Calculated properties

[LDA] perovskite SrHfO3 with 1 Y substituting for Hf and 1 H interstitial per 8 formula units, most stable configuration found, fully relaxed, P1 symmetry, pseudocubic a ≤ b ≤ c (remark: the same calculation in r2SCAN+rVV10 missed its lab check): soft TO mode frequency for E ∥ a = 197 cm-1, soft-mode wavenumber along b = 199 cm-1, soft-mode frequency ω_s in the c direction = 252 cm-1, soft-mode dielectric strength normalised to the sum over all polar phonons (E ∥ a) = 0.16, proportion of the ionic dielectric response along b arising from the soft phonon = 0.08, soft-mode dielectric strength normalised to the sum over all polar phonons (E ∥ c) = 0.10
[r2SCAN+rVV10] Al(NMe2)3 adsorbed on Si(100)-(2×1), with one OH and one H on each dimer, and every OH on the same side of the row, coverage 0.85 per nm², intact (remark: at best metastable, as a reacted form is lower in r2SCAN+rVV10): deformation energy of the surface = 0.40 eV, adsorbate deformation energy = 0.69 eV, adsorbate-surface interaction energy E_int at the adsorbed geometry = -2.61 eV, nonlocal correlation contribution to the adsorption energy (dispersion) = -0.53 eV
[optB88-vdW//r2SCAN+rVV10] W native oxide, modeled as a-WO3 with 4.1 OH/nm², reaction C2H5O* → C2H4O + H* at a full inhibitor layer of ethanol (bound by EtOH + OH* → C2H5O* + H2O; 3.4 per nm²), 1.46 nm² supercell (remark: r2SCAN+rVV10 missed its lab check on layers' densities and losses; may be too low, as electrons probably enter the slab's coarsely sampled conduction band; one patch of a glass that a learned potential made): reaction barrier = 2.18 eV, reaction energy before product desorption = 2.17 eV, overall reaction energy to the desorbed, non-interacting products = 3.00 eV, ΔE_des (gaseous product) = 0.82 eV
[B2GP-PLYP-D3(BJ)//ωB97X-D3(BJ)] gas-phase dissociative ionization e⁻ + CH2=CHCN → C2H3⁺ + CN + 2 e⁻, parent molecule: acrylonitrile (remark: this method's mean absolute error is over its lab check's limit): thermochemical threshold at 0 K = 14.40 eV
[r2SCAN+rVV10] phosphosilicate glass (PSG) with P:Si = 1:8 (Si32P4O74 model), reaction P=O + NH3 → P(NH2)-OH of one molecule with one P=O bond, selected typical bond: 1.46 Å, bonds from target P to O: 1.46, 1.55, 1.57 and 1.58 Å, coordination of the double-bond O: 1 P (remark: the glass is a bond-switching model; other bonds change too): ZPVE contribution to the reactant-complex energy (w.r.t. the infinitely separated molecule and glass) = 0.17 eV
[r2SCAN+rVV10] amorphous SiO2 with 4.1 OH per nm², etch step (*O)SiF3 + HF(g) + H2O(g) → *OH + H2O(g) + SiF4(g) (HF breaking the last Si-O back bond, with H2O as the proton's relay; once the site has reacted with 2 HF), at a site where one Si atom starts bonded to F at 1.56, F at 1.57, F at 1.57, O at 1.60 Å, 1.45 nm² cell (remark: one patch of a glass that a learned potential made; one site of one small amorphous model; the saddle covers only a later part of the step; the saddle covers only part of the step; the surface is metastable, as it has a lower form): lower limit of the imaginary vibrational frequency at the transition state = 238 cm-1
[ωB97M-V//ωB97X-D3(BJ)] gas-phase dissociation ZnH(SiMe3)⁻ → Zn(SiMe3)⁻ + H (remark: not checked against measurements; the ion is at best metastable): energy of dissociation at 0 K = 2.21 eV
[HSE06-D3(BJ)//r2SCAN+rVV10] a-TiO2 with an OH site density of 4.1 sites/nm², reaction O-H* + HfCl4 → O-HfCl3* + HCl at a full inhibitor layer of 3-hexyne (bound by hexyne + H* → C6H11*; 2.7 per nm²), 1.46 nm² supercell (remark: not checked against measurements; one patch of a glass that a learned potential made; the separated products may be too high): reaction energy between isolated reactants and isolated products = -0.67 eV
[PBEsol on HSE06 geometries] corundum (Al2O3), N_O–V_O complex, defect charge +2, electron spin 1/2, point symmetry ~C1: total aluminum spin population = 0.03 electrons, total nitrogen spin population = 0.74 electrons, total oxygen spin population = 0.23 electrons
[ωB97M(2)//PBE0-D3(BJ)] the gas-phase reaction BiI2 → BiI + I (remark: not checked against measurements; spin-orbit coupling is treated only roughly): bond dissociation enthalpy (BDE) at 298 K = 156.5 kJ mol⁻¹
[r2SCAN] B2 NiAl, Sc_Ni defect (remark: not checked against measurements): trace of the relaxation volume tensor = 14.3 Å³, strain derivative of the formation energy under tensile biaxial strain in the (001) plane = -113 meV/%, strain coefficient of the formation energy for uniaxial stress along [100], tension positive = -35 meV/%
[LAK on r2SCAN geometries] amorphous InGaZnO4, Zn atom (neighbours O at 1.95, 1.98 and 2.02 Å; nearest metal Ga at 2.79 Å; 3.61 Å from the defect) at an O vacancy (charge +1; the missing O was bonded to 2 Ga and 1 Zn; nearest metals Ga at 2.3 Å, Zn at 2.7 Å, Ga at 3.2 Å, Ga at 3.3 Å and Zn at 3.5 Å) (remark: a learned potential made the glass; this form is never the stable one in HSE06): s contribution to the local spin moment in the PAW sphere = 0.045 electrons, p spin population ρ_p inside the atom's PAW sphere = 0.049 electrons, d-orbital spin population in the atom's PAW sphere = 0.008 electrons
[harmonic transition-state theory on rev-vdW-DF2] reaction Ta(N(CH3)2)2* + H* → Ta(N(CH3)2)* + HN(CH3)2* on Al-terminated Al3Ta(110) (remark: this method missed its lab check on barriers; the saddle is only one stage's, and another may be higher; DFT didn't follow the whole path): log10 of the forward rate constant in s⁻¹ at 200 °C, per site at unit coverages = -0.3, log10 of the forward rate constant in s⁻¹ at 300 °C, per site at unit coverages = 2.3, log10 of the forward rate constant in s⁻¹ at 400 °C, per site at unit coverages = 4.0, log10 of the reverse rate constant in s⁻¹ at 300 °C, per site at unit coverages = 5.9
[RPBE on r2SCAN+rVV10 geometries] one Re atom on unsupported monolayer h-BN with a four-atom pore (one B and its three neighbours missing) (remark: the same calculation in r2SCAN+rVV10 missed its lab check; a second code binds it more weakly): E_bind at the most favourable binding site, free-atom reference, positive when bound = 2.67 eV
[RPBE//rev-vdW-DF2] reaction AlH(N(CH3)2)2* → AlH(N(CH3)2)* + N(CH3)2* on Al/Rh-terminated RhAl(110): activation energy from the adsorbed reactant = 0.74 eV, saddle-point energy with respect to the gaseous reactant = -1.12 eV
[r2SCAN+rVV10] clean Ge(100)-p(2×2) with buckled dimers, surface Ge atom (bonded to 2 Ge, and to 2 O of the adsorbate; 0.7 Å below the adsorbate-free surface's top heavy atom; one of 2 alike) beside reacted O2 (split into 2 × O (on Ge)), coverage = 0.78/nm2 (remark: other products may be lower): d_min(Ge–Ge) = 2.46 Å, largest bond length d(Ge–Ge) = 2.57 Å, distance from Ge to the nearest O atom of the adsorbate = 1.81 Å, longest Ge–O(ads) bond length = 1.97 Å
[r2SCAN ΔSCF on r2SCAN+rVV10 geometries] clean NiSi(010) slab (Miller indices referred to the Pnma cell with b shortest), surface Ni atom (bonded to H and 4 Si, and to Si of the adsorbate; 0.1 Å above the adsorbate-free surface's top heavy atom) beside reacted SiH4 (split into SiH3 (on Ni and Si) and H (on Si)), coverage = 0.89/nm2 (remark: its lab check passed, but had no case like this; the thin slab distorts; the surface is metastable, as it has a lower form; its calibration, in a metal, may not carry over; other products may be lower): Ni 2p3/2 core-level binding energy relative to E_F (calibrated against one experimental peak) = 853.23 eV
[r2SCAN+rVV10] (0001) surface of β-Si3N4 terminated by NH2 (6.0 nm⁻²) and NH (6.0 nm⁻²), etch step (*N)2(*NH)Si(OH) + HF(g) + H2O(g) → (*N)2SiF(OH)···*NH2 + H2O(g) (HF adding across the Si-N back bond (to *NH), with H2O as the proton's relay), 1.50 nm² surface cell: outward surface dipole change per cell from before to after the step, with any gas-phase product removed = -0.13 e Å
[r2SCAN with spin–orbit coupling + Boltzmann transport with a constant relaxation time] Nb4B3C2 (space group Cmcm), r²SCAN meta-GGA geometry, axes labelled b, a, c from longest to shortest (remark: the same calculation in r2SCAN missed its lab check on Hall coefficients for a constant mean free path; so anisotropic that a polycrystal's value can lie far from the mean): ordinary R_H at 295 K (H ∥ a, low-field limit, negative if electron-like) = -2.22 ×10⁻¹⁰ m³/C, ordinary R_H (B ∥ b, B → 0, 295 K) = -5.92 ×10⁻¹⁰ m³/C, initial slope dρ_H/dB of the ordinary Hall resistivity at 295 K for B ∥ c (negative if electron-like) = -2.46 ×10⁻¹⁰ m³/C, ordinary Hall coefficient R_0 in the weak-field limit at 295 K, averaged over directions (negative for electron-like carriers) = -3.53 ×10⁻¹⁰ m³/C
[HSE06 ΔSCF on r2SCAN geometries] amorphous oxide with a metal composition of In:Ga:Zn = 2:1:2, In atom (neighbours O at 2.10, 2.19, 2.22, 2.27 and 2.28 Å; H at 1.89 Å; nearest metal In at 3.24 Å; 1.89 Å from the defect) at an O vacancy holding two H (charge 0; as two H on metals; the missing O was bonded to 2 In and 2 Zn; nearest metals In at 2.2 Å, In at 2.2 Å, Zn at 2.6 Å, Zn at 3.1 Å and In at 3.7 Å) (remark: not checked against measurements; a learned potential made the glass): indium 3d core-level binding energy minus its mean value in the film without defects = -0.12 eV
[DD-PBE0 on HSE06 geometries] 4H-SiC (space group P63mc), Cl on C's site, 4H polytype, charge +2, spin 1/2, on the hexagonal site of C, about Cs symmetry: total carbon spin population = 0.27 electrons, total chlorine spin population = 0.02 electrons, total silicon spin population = 0.71 electrons
[ωB97M-V/C-PCM//B3LYP-D4] hydrolysis of the Si–N bond in the silicon nitride cluster model Si(NH2)2F-NHSiH3 by water in aqueous solution, neat H₂O, associative path, 6 added explicit H₂O (remark: this method missed its lab check): Gibbs free energy of the reactant complex relative to the separated reactants at 25 °C = 24.5 kJ mol⁻¹, activation free energy from the separated reactants to the first transition state (Si–O bond formation) at 25 °C = 45.2 kJ mol⁻¹, free-energy difference at 25 °C (first intermediate, an adduct, minus separated reactants) = 38.2 kJ mol⁻¹, second-intermediate free energy referenced to the free reactants (adduct, 25 °C) = 65.1 kJ mol⁻¹, Gibbs energy ΔG at 25 °C of the third intermediate (an adduct) referenced to infinitely separated reactants = -17.8 kJ mol⁻¹, Gibbs free energy of the fourth transition state (H transfer) relative to the separated reactants at 25 °C = 39.1 kJ mol⁻¹
[r2SCAN] amorphous oxide with a metal composition of In:Ga:Zn = 4:2:3, Zn atom (bonded to 4 O; 3.99 Å from the defect) at an O vacancy (charge 0; the missing O was bonded to 1 In, 1 Ga and 1 Zn; nearest metals Ga at 1.6 Å, Zn at 1.7 Å, In at 2.3 Å, In at 3.0 Å and Zn at 3.1 Å) (remark: not checked against measurements; a learned potential made the glass; with the core hole its sign may differ): initial-state zinc 1s core-electron binding energy minus its mean value in the film without defects = -0.16 eV, initial-state Zn 1s core-level shift (CLS) from the same atom's binding energy in the pristine structure = -0.09 eV
[r2SCAN with spin–orbit coupling + Boltzmann transport with a constant mean free path] Y3Os (space group Pnma), r²SCAN meta-GGA geometry, axes labelled b, a, c from longest to shortest (remark: not checked against measurements): orbital MR (B ⊥ I, Bλ = 100 T nm, three-axis average) = 4.1 %, orbital MR (B ⊥ I, Bλ = 1000 T nm, three-axis average) = 110 %, longitudinal orbital MR (three-axis average, field × mean free path = 100 T nm) = 1.8 %, longitudinal orbital MR (three-axis average, field × mean free path = 1000 T nm) = 32 %
[HSE06-D3(BJ)//r2SCAN+rVV10] glassy HfOF2, reaction HfBr2* + F* + SiBr4(g) → HfBr3* + SiFBr3(g) at a top Hf atom (originally bonded to 6 F), 1.39 nm² surface cell (remark: not checked against measurements; a state may be metastable; one site of one small amorphous model): ΔE_uptake of the ligand = -0.16 eV
[r2SCAN on r2SCAN+rVV10 geometries] free-standing Hf0.5Zr0.5O2 slab (parent phase: polar orthorhombic Pca21, orientation: (001), cation layers: 3), P_s along c, interleaved Hf and Zr atomic layers, H⁺(ads) on the negative surface and OH⁻(ads) on the positive, 1 each per 26 Å² cell (remark: not checked against measurements): surface energy γ (mean of both faces, relative to the crystal and free H2O at 0 K) = 1.3 J m⁻², relative energy ΔE taking the bulk m-phase (P21/c) and isolated H2O at 0 K as zero = 759.0 meV per cation, bulk energy of the parent phase with respect to monoclinic P21/c bulk = 55.3 meV per cation, ΔE per surface charge pair added by H2O uptake, vs. the bare slab (negative if favorable) = -3.368 eV
[LDA] AlN in the flat-layer P6_3/mmc-type hexagonal structure (planarity imposed), with Mg on 16.7% and Ta on 8.33% of cation sites, on a wurtzite-phase (0001) template at -2% epitaxial strain, single quasirandom Al36Mg8Ta4N48 supercell (remark: not checked against measurements): lattice constant a = 3.100 Å, c-axis length = 4.483 Å
[HSE06-D3(BJ)//r2SCAN+rVV10] bare (001) face of GaAs with the β-type centered (4×4) reconstruction, reaction H2(g) → H* + H* (dissociative adsorption) at the two atoms of one dimer (bare As and bare As), central dimer of the block, 1.28 nm² surface cell (remark: r2SCAN+rVV10 missed its lab check on barriers): ΔE‡ (from the adsorbed state) = 2.18 eV, apparent barrier referenced to separated reactants = 2.12 eV, overall energy barrier (largest rise from any state to a later one) = 2.18 eV
[r2SCAN ΔSCF on r2SCAN+rVV10 geometries] bare RuAl(110) surface, N atom (in C11H22HfN3; bonded to 2 C and Hf, and to Ru of the surface) of reacted HfCp(NMe2)3 (split into C11H22HfN3 (on Al and Ru) and H (on Ru)), coverage = 1.00/nm2 (remark: its lab check passed, but had no case like this; other products may be lower): N 1s core-level binding energy relative to E_F (calibrated against one experimental peak) = 398.23 eV
[RPBE] pseudomorphic Re on Pd(111) (remark: the same calculation in r2SCAN+rVV10 missed its lab check on wetting; the slab's magnetism may be an artefact): ΔE_f (ML 1) per atom vs. unstrained bulk metal, negative for wetting = 0.90 eV, ΔE_f (ML 2) per atom vs. unstrained bulk metal = -0.40 eV, ΔE_f (ML 3) per atom vs. unstrained bulk metal = 0.11 eV, γ(1 ML/substrate) − γ(bare substrate), with μ_metal = E_bulk = 2.10 J m⁻², adsorption energy per atom of the first monolayer, free-atom reference (positive = exothermic) = 6.14 eV, energy change per atom on swapping the first monolayer with the substrate's outermost layer = -0.87 eV
[PBEsol on HSE06 geometries] baddeleyite-type HfO2, Ni_i defect, charge -1, spin 1/2, about C1 symmetry, nucleus: Hf with 7 O at 2.10 to 2.29 Å and 1 Ni at 2.61 Å, 2.61 Å from the atom with the most spin (remark: this charge is never the stable one): spin-up minus spin-down electron count in the atom's Voronoi cell = 0.062 electrons
[RPBE ΔSCF on r2SCAN+rVV10 geometries] TiN(111) with a mixed O/OH termination (O:OH = 2:1) filling all sites of the next N layer, Cl atom (in ClMoO2; bonded to Mo) of the adsorbed product of the step O-H* + MoO2Cl2 → O-MoO2Cl* + HCl, coverage = 1.08/nm2 (remark: not checked against measurements; an idealized termination; the product may have lower forms): Cl 2p3/2 XPS chemical shift referenced to Cl bonded to Mo in the free MoO2Cl2 molecule after addition of the adsorbate-free surface's work function = -4.01 eV